1. Hf₂SSe₃ (C2/m, no. 12): r²SCAN+D3(BJ) B_0 34 GPa